bare θ-TaN(0001), ending in Ta, C atom (in CH2; bonded to 2 H, and to 3 Ta of the surface) of reacted SiMe3(NMe2) (split into C4H12NSi (on Ta), CH2 (on Ta) and H (on Ta)), adsorbed at a surface density of 1.12 × 10¹⁴ per cm² by RPBE ΔSCF on r2SCAN+rVV10 geometries (remark: not checked against measurements; the surface is metastable, as it has a lower form; other products may be lower) → core-level C 1s binding-energy shift (relative to C bonded to 3 H and Si in gaseous SiMe3(NMe2), after adding the adsorbate-free surface's work function) -1.36 eV
fluorinated monoclinic HfO2(-111) surface (18.3 F/nm²), C atom (in CH3Al; bonded to 3 H and Al) of reacted AlHMe2 (split into CH3Al (on F) and CH4 (with no bond to the surface)), adsorbed at a surface density of 0.76 × 10¹⁴ per cm² by PBEsol ΔSCF on r2SCAN+rVV10 geometries (remark: not checked against measurements; the surface is metastable, as it has a lower form; other products may be lower) → core-level C 1s binding-energy shift (relative to C bonded to 3 H and Al in gaseous AlHMe2) 1.05 eV
monoclinic ZrO2(-111) hydroxylated to 4.5 bridged OH groups/nm², C atom (bonded to H and 2 N; C-N 1.33 to 1.35 Å) of intact adsorbed 1,2,4-triazole, adsorbed at a surface density of 0.75 × 10¹⁴ per cm² by HSE06 ΔSCF on r2SCAN+rVV10 geometries (remark: not checked against measurements) → core-level C 1s binding-energy shift (relative to C bonded to H and 2 N in gaseous triazole, 1.32 and 1.36 Å from its heavy neighbours) -0.76 eV
amorphous Al2O3 with 7.2 OH per nm², C atom (in a molecule with no bond to the surface; bonded to H, 2 C and Ru; C-C 1.41 to 1.42 Å, C-Ru 2.25 Å; one of 6 alike) of intact adsorbed (benzene)(1,3-cyclohexadiene)ruthenium, coverage 0.90 per nm² by HSE06 ΔSCF on r2SCAN+rVV10 geometries (remark: not checked against measurements; one small patch, and a learned potential made the glass; the surface is metastable, as it has a lower form) → core-level C 1s binding-energy shift (relative to C bonded to H, 2 C and Ru in gaseous Ru(C6H6)(chd), a mean over 6 such atoms) -0.51 eV
p(2×2) asymmetric-dimer reconstruction of clean Si(100), C atom (in C6H16NSi; bonded to H, 2 C and N; one of 2 alike) of reacted SiH3(NiPr2) (split into C6H16NSi (on Si) and H (on Si)), adsorbed at a surface density of 0.85 × 10¹⁴ per cm² by r2SCAN ΔSCF on r2SCAN+rVV10 geometries (remark: not checked against measurements; other products may be lower) → core-level C 1s binding-energy shift (relative to C bonded to H, N and 2 C in gaseous SiH3(NiPr2)) -0.01 eV
pristine tungsten (110) substrate, C atom (bonded to H and 2 C, and to 2 W of the surface; C-C 1.45 to 1.47 Å, C-surface W 2.37 to 2.52 Å) of intact adsorbed benzotriazole, adsorbed at a surface density of 0.88 × 10¹⁴ per cm² by r2SCAN ΔSCF on r2SCAN+rVV10 geometries (remark: not checked against measurements) → core-level C 1s binding-energy shift (relative to C bonded to H and 2 C in gaseous benzotriazole, 1.38 and 1.40 Å from its heavy neighbours, after adding the adsorbate-free surface's work function) -0.74 eV, initial-state part of the C 1s shift (relative to C bonded to H and 2 C in gaseous benzotriazole, 1.38 and 1.40 Å from its heavy neighbours, after adding the adsorbate-free surface's work function) 2.10 eV, final-state (screening) part of the C 1s shift (relative to C bonded to H and 2 C in gaseous benzotriazole, 1.38 and 1.40 Å from its heavy neighbours, after adding the adsorbate-free surface's work function) -2.84 eV
hydroxylated hexagonal (wurtzite) ZnO(10-10) with terminal OH at 3.0, bridging OH at 3.0 and H2O at 3.0 per nm², C atom (in C9H24HfN3; bonded to 3 H and N; 2.5 Å above the adsorbate-free surface's top heavy atom) of the adsorbed product of the step O-H* + Hf(NEtMe)4 → O-Hf(NEtMe)3* + HNEtMe, adsorbed at a surface density of 0.75 × 10¹⁴ per cm² by HSE06 ΔSCF on r2SCAN+rVV10 geometries (remark: not checked against measurements; the product may have lower forms) → core-level C 1s binding-energy shift (relative to C bonded to 3 H and N in gaseous Hf(NEtMe)4, a mean over 4 such atoms) -0.56 eV
clean GaN(10-10), C atom (bonded to H and 2 C, and to N of the surface) of intact adsorbed RuCp2, adsorbed at a surface density of 1.01 × 10¹⁴ per cm² by HSE06 ΔSCF on r2SCAN+rVV10 geometries (remark: not checked against measurements; partly dissociated, with a bond stretched by over 18%) → core-level C 1s binding-energy shift (relative to C bonded to H, 2 C and Ru in gaseous RuCp2) 0.45 eV
clean AlN(10-10), C atom (bonded to F and 2 C, and to Al of the surface) of intact adsorbed hexafluorobutadiene, adsorbed at a surface density of 1.08 × 10¹⁴ per cm² by HSE06 ΔSCF on r2SCAN+rVV10 geometries (remark: not checked against measurements; at best metastable, as a reacted form is lower) → core-level C 1s binding-energy shift (relative to C bonded to 2 C and F in gaseous C4F6) -2.82 eV
pristine rhodium (111) substrate, C atom (bonded to 3 H and C; one of 2 alike) of intact adsorbed Ru(EtCp)2, adsorbed at a surface density of 1.01 × 10¹⁴ per cm² by PBEsol ΔSCF on r2SCAN+rVV10 geometries (remark: not checked against measurements; partly dissociated, with a bond stretched by over 18%) → core-level C 1s binding-energy shift (relative to C bonded to 3 H and C in gaseous Ru(EtCp)2, after adding the adsorbate-free surface's work function) -0.23 eV
amorphous SiO2 with 4.1 OH per nm², C atom (in C3H8HfN; bonded to 3 H and N) of the adsorbed product of the step O-H* + (O)2Hf(NEtMe)2* → (O)3Hf(NEtMe)* + HNEtMe (earlier: Hf(NEtMe)4 binds at O-H and loses NEtMe as HNEtMe, then the grafted group loses NEtMe as HNEtMe to another O-H), coverage 0.69 per nm² by HSE06 ΔSCF on r2SCAN+rVV10 geometries (remark: not checked against measurements; one small patch, and a learned potential made the glass; the surface is metastable, as it has a lower form; the product may have lower forms) → core-level C 1s binding-energy shift (relative to C bonded to 3 H and N in gaseous Hf(NEtMe)4, a mean over 4 such atoms) 0.54 eV
pristine molybdenum (110) substrate, C atom (bonded to 3 H and Si; one of 3 alike) of intact adsorbed SiMe3(OMe), adsorbed at a surface density of 0.89 × 10¹⁴ per cm² by PBEsol ΔSCF on r2SCAN+rVV10 geometries (remark: not checked against measurements; the hole is probably overscreened in this small cell; a charge-transfer final state, so the main line may lie higher) → core-level C 1s binding-energy shift (relative to C bonded to 3 H and Si in gaseous SiMe3(OMe), after adding the adsorbate-free surface's work function) 0.19 eV